DFT results

## Ge7S2Te5 (Cm), substitutional Bi impurity at the Te site (site 3 of 5), 1 out of 15
LDA results
computed largest gap near EF: 0.252 eV
computed HOMO-LUMO gap: 0.000 eV

## Ti2V6C4AsP3 (Cm)
HSE06 results
remark: doubtful: it includes the strain energy of another functional's geometry
enthalpy of mixing ΔH_mix from the P3m1 end members TiV3C2P2 and TiV3C2As2: 6.768 meV atom⁻¹

## NbNi2Sn (Fm-3m), (110) surface, 13.0 Å film
HSE12s results
WF: 4.62 eV

## Mg6CdZnO8 (C2/m), N substituting for O (site 3 of 4), 6.25% N
r²SCAN+rVV10 results
net spin magnetic moment per cell: 1 μ_B
largest atomic spin magnetic moment: 0.606 μ_B